Simulation summary

When the (100) surface of Ga3Al2As3Sb2 [I-4m2] (8.4 Å film) is calculated with SCAN, the ionization energy is 4.97 eV. We ran RPBE on the (0001) surface of alpha-quartz SiO2 [P3121] (9.2 Å film) and found that its ionization energy is 8.27 eV. Measurements on SiO2 (amorphous) find an ionisation energy of 9.4 eV.